At the GGA-PBE level, Al$_{7}$P$_{3}$Sb$_{4}$ [Imm2] shows a m$_{e}$* of 0.22 m₀.
According to GGA-PBEsol, ordered Sn$_{0.5}$Ge$_{0.25}$Si$_{0.25}$S$_{2}$ [Cmm2] has an enthalpy of formation of -0.23 eV per atom.
At the r2SCAN meta-GGA level, β-Ge$_{3}$N$_{4}$ [P6$_{3}$/m] (+1.5% biaxial strain in the (0001) plane, other dimensions held) (remark: doubtful: it includes the strain energy of another functional's geometry) shows an energy difference ΔE with respect to the unstrained lattice of 1.008 meV atom⁻¹.
According to GFN1-xTB (tight binding), wurtzite ClCu (-0.5% biaxial strain in the (0001) plane) has a lowest zone-center optical phonon frequency (negative if imaginary) of 50.84 1/cm.
At the r2SCAN meta-GGA level, MgNbO$_{6}$Ta [P$\bar{4}$2$_{1}$m] (-0.8% uniaxial strain along [001]) shows a lowest zone-center optical phonon frequency (negative if imaginary) of -63.04 1/cm, an average electronic part of the relative permittivity of 5.024, a directionally averaged long-wavelength refractive index of 2.241 and a birefringence (n$_{e}$ − n$_{o}$) of 0.097.
At the GGA-PBEsol level, CuPt-ordered In$_{0.5}$Ga$_{0.5}$As [R3m] (+4.5% biaxial strain in the (0001) plane) shows a lowest zone-center optical phonon frequency (negative if imaginary) of 48.06 1/cm.
According to GGA-PBEsol, loellingite As$_{2}$Fe has a theoretical bandgap energy of 0.24 eV. Experiment gives it a band gap of 0.2 eV (marcasite).
According to GGA-PBEsol, Al$_{4}$As$_{4}$In$_{3}$P$_{3}$ [R3m] (+1.6% biaxial strain in the (0001) plane, other dimensions held) has a theoretical lowest direct band-gap energy E$_{dir}$ of 0.703 eV.
At the r2SCAN meta-GGA level, AlBSb2 [R3m] shows an enthalpy of formation of 0.25 eV per atom.
At the rev-vdW-DF2 level, Sn2NF [Pmn21] (-3% uniaxial strain along [100]) shows a longest F–X distance (X = first-shell neighbor) of 2.313 angstrom and an average lateral strain of 0.675 %.
According to PET-OMAD-S (machine-learned potential), Ga5P2As3 [R3m] (-1.5% biaxial strain in the (0001) plane) has an energy difference ΔE with respect to the unstrained lattice of 5.022 meV atom⁻¹ and a half-trace of the in-plane stress tensor (compression negative) of -2.525 GPa.
According to GGA-PBE, ordered Sn$_{0.1}$Si$_{0.4}$Ge$_{0.5}$ [R3m] (+2% biaxial strain in the (11-20) plane) has a lattice parameter a of 4.092 angstrom, a c of 50.74 angstrom, a density ρ of 4.085 g/cm^3, an average nearest-neighbor distance ⟨d$_{NN}$⟩ of 2.473 angstrom, a d$_{min}$(Sn–first shell) of 2.598 angstrom and a longest Sn–X distance (X = first-shell neighbor) of 2.658 angstrom.